Computed values

GaAs (F-43m) with C replacing 3.7% of the Ga atoms (8.1×10²⁰ cm⁻³), periodic array of neutral dopants, at the undoped r2SCAN lattice, no spin-orbit coupling; HSE06 on r²SCAN geometries (remark: not checked against measurements; its carriers are neither clearly free nor bound); shift of the valence band edge on doping (aligned at the host's cores) -0.025 eV; spectral weight kept by the valence band edge 97 %; share of the valence band edge on C 0.5 %
hexagonal La2O3 (P-3m1, #164), C at an interstitial site, in the growth that favours it most, with chemical potentials relative to the elements of 0 eV for C; r²SCAN with HSE06 band edges (remark: a lower state may be missing; not checked against measurements); formation energy with Fermi level at valence band top (charge +4) -7.00 eV; formation energy with Fermi level at valence band top (charge +3) -3.67 eV; formation energy with Fermi level at valence band top (charge +2) -1.31 eV; formation energy with Fermi level at valence band top (charge +1) 1.85 eV; formation energy with Fermi level at valence band top (charge 0) 4.31 eV; formation energy with Fermi level at valence band top (charge -1) 7.90 eV
hydrogen-covered silicon (001)-2×1 surface containing nonrebonded SB steps, reaction Si2H6(g) + H* → Si2H5* + H2(g) (exchange with a surface group; the molecule's Si atom gives one of its own H atoms to the leaving group, and takes the surface's) at a surface Si atom at a step's edge, 4.73 nm² cell; ωB97M-V//r²SCAN+rVV10 (remark: not checked against measurements); adsorption energy before reaction (negative if bound) -0.42 eV; reaction energy (from the separated reactants to the separated products) -0.13 eV; reaction energy (from the separated reactants to the adsorbed products, before desorption) -0.16 eV; desorption energy of the gaseous product 0.04 eV
germanium-doped tetragonal-phase Hf0.5Zr0.5O2 (P42/nmc), doping level 9.38% of cation sites, stress-free, one quasi-random Zr15Hf14Ge3O64 cell; r²SCAN+rVV10 (remark: not checked against measurements; the tetragonal cell is distorted, and is tetragonal only on average); Hill bulk modulus 164 GPa; Hill shear modulus 40 GPa
Ti–O bond cleavage by H3PO4 in the titanium silicate cluster model Ti(OH)3-OSi(OH)3 in aqueous solution, 3 further explicit waters, etchant at 1 mol/L, a path on which the metal first binds the new group; r²SCAN-D4/SMD//B3LYP-D4 (remark: this method missed its lab check; includes the metal's uptake of water; the metal may hold too few waters; forms with a further bridge, which can be much lower, were left out); Gibbs energy of the product complex relative to the separated reactants (25 °C) -9.5 kJ/mol
the reaction Cu(hfac)* → Cu* + hfac* on Al-terminated θ-CuAl2(001), hfac: hexafluoroacetylacetonate; harmonic transition-state theory on r²SCAN+rVV10//rev-vdW-DF2 (remark: the same calculation in rev-vdW-DF2 missed its lab check on barriers; the surface itself rearranges; an earlier saddle may be higher); log10 of the forward rate constant in s⁻¹ (200 °C) 6.6; log10 of the forward rate constant in s⁻¹ (300 °C) 7.5; log10 of the forward rate constant in s⁻¹ (400 °C) 8.2; log10 of the backward rate constant in s⁻¹ (300 °C, per site at unit coverages) 6.6
amorphous oxide with a metal composition of In:Ga:Zn = 2:1:3, In atom (bonded to 4 O at 2.03 to 2.20 Å), defect-free, quenched sample 2; r²SCAN with semicore states (remark: such values missed their lab check, which had only other elements; a learned potential made the glass); quadrupole coupling C_Q of ¹¹⁵In 241 MHz
gaseous Sc(SiH3)3⁺, doublet, rearranged, cation of: tris(silyl)scandium; ωB97X-D3(BJ); zero-point energy 2.058 eV
CH3NCH2 on Si-terminated NbSi2(10-12); detailed balance with unit sticking on rev-vdW-DF2 (remark: this method missed its lab check on binding energies); log10 of the desorption rate constant in s⁻¹ (200 °C) -0.5; log10 of the desorption rate constant in s⁻¹ (300 °C) 2.7; log10 of the desorption rate constant in s⁻¹ (400 °C) 5.0
dissociative ionization of gaseous SbO2 into SbO + O⁺ + 2 e⁻ by electron impact; ωB97M-V//ωB97X-D3(BJ) (remark: not checked against measurements); thermochemical threshold energy at 0 K 16.81 eV
MgO (Fm-3m), vacancy on Mg's site, charge -2; r²SCAN (remark: a lower structure may have been missed; this charge state may not be the stable one); distance from the vacant site to O (the 6 nearest O) 2.24 Å
W solute at the Σ3 (112)[1-10] STGB in fcc Ir, substituting on the most compressed Ir site, one solute atom per 0.72 nm²; r²SCAN (remark: this method missed its lab check); segregation energy from a substitutional site in bulk Ir (negative if bound) 0.10 eV
F occupying the oxygen site in underdense a-InGaZnO4 (ρ = 5.53 g cm⁻³), at an O site originally bonded to Ga at 1.90 Å, Zn at 2.02 Å, In at 2.11 Å, Zn at 2.12 Å; r²SCAN (remark: a learned potential made the glass; not checked against measurements; one site in one model; in a larger cell the conduction band may take its electrons; the ion has left its site, so it's more like an interstitial near a neutral vacancy; includes a lasting rearrangement of the glass); transition level below conduction band (+1/-1) -0.68 eV
dissociative ionization of gaseous TaCl(OH) into Ta(OH) + Cl⁺ + 2 e⁻ by electron impact; r²SCAN-D4//ωB97X-D3(BJ) (remark: not checked against measurements; a ground state's spin is unsure); thermochemical threshold energy at 0 K 18.58 eV
RhF3(ads) on Rh(111); rev-vdW-DF2 (remark: some starts fell apart, so it may be short-lived); shortest bond from adsorbate Rh to surface Rh 2.46 Å; shortest bond from adsorbate F to surface Rh 2.09 Å; longest Rh-F bond length within the adsorbate 2.02 Å
Si–N bond rupture upon HF attack on the silicon nitride model compound Si(NH2)2F-NHSiH3 in aqueous media, 2 further explicit waters, etchant at 1 mol/L, associative path; ωB97M-V/SMD//B3LYP-D4 (remark: this method missed its lab check); electronic energy of the reactant complex relative to the separated reactants -41.0 kJ/mol; electronic energy of the first transition state relative to the separated reactants (Si-F forms) -35.4 kJ/mol; electronic energy of the first intermediate relative to the separated reactants (adduct) -124.8 kJ/mol; electronic energy of the second transition state relative to the separated reactants (Si-O forms and 2 H transfers) -61.3 kJ/mol; electronic energy of the second intermediate relative to the separated reactants (adduct) -161.9 kJ/mol; electronic energy of the third transition state relative to the separated reactants (H transfer) -112.2 kJ/mol